formula; system; functional; remark; result
an extra Mg atom in hydrogenated amorphous silicon carbonitride (SiCN:H) with 39% H; charge 0, mean over cells; r2SCAN; "not checked against measurements; the glass is a bond-switching model; a lower path may be missing"; barrier to migrate 10 Å from its lowest site 2.82 eV
clean (001)-oriented C54 TiSi2 surface; "surface Ti atom (bonded to 8 Si, and to Cl and Hf of the adsorbate; level with the adsorbate-free surface's top heavy atom; one of 2 alike) beside intact adsorbed HfCl4, coverage 0.64 per nm²"; PBEsol ΔSCF on r2SCAN+rVV10 geometries; "its lab check passed, but had no case like this; the thin slab distorts; the surface is metastable, as it has a lower form; partly dissociated, with a bond stretched by over 18%"; core-level Ti 2p3/2 binding-energy shift (relative to the substrate's own line) 0.56 eV
aqueous reaction of water with the GeS2 model cluster GeH2(OH)-SGeH3 that breaks the Ge–S bond; 3 further explicit waters, in pure water, associative path; PBE0-D3(BJ)/SMD//B3LYP-D4; "this method missed its lab check; rough, as its top isn't a saddle"; "Gibbs energy barrier at 25 °C (largest rise from the reactants or any minimum reached first) 90.9 kJ/mol; log10 of the Eyring rate per bond in s⁻¹ (25 °C, in pure water) -3.1"
F_O defect in a-In-Ga-Zn-O with a cation ratio of In:Ga:Zn = 3:1:1; at an O site originally bonded to Zn at 1.91 Å, Zn at 1.94 Å, In at 2.10 Å, Fermi level at the conduction band minimum, against ½F2 and ½O2; HISS; "a learned potential made the glass; not checked against measurements; one site in one model; may include the glass's own relaxation"; formation energy (charge +1) -0.93 eV